When randomly placed Sn atoms on Ir sites in Ir (Fm-3m) (2.9 per 100 lattice sites, atoms at rest, averaged over directions) is calculated with LDA + Kubo-Greenwood on PBEsol geometries, the residual resistivity ρ0 is 12.4 uOhm cm and the residual resistivity per unit defect concentration is 4.3 μΩ cm per % of sites.

We ran DFT-r2SCAN on the La-vacancy pair (La_Hf–V_O) in monoclinic hafnium oxide (P2₁/c) (lowest-energy structure taken separately for each charge) (remark: not checked against measurements) and found that its lowest eigenvalue of the elastic dipole tensor in charge state +1, with the Fermi level at the VBM (positive for lattice expansion) is 5.1 eV, its elastic dipole P_mid (intermediate eigenvalue, positive for outward expansion of the crystal), charge +1, EF = VBM is 12.2 eV and its highest principal component of the elastic dipole tensor, P_max (charge state +1, Fermi level at the valence band maximum, positive for expansion of the host) is 16.7 eV.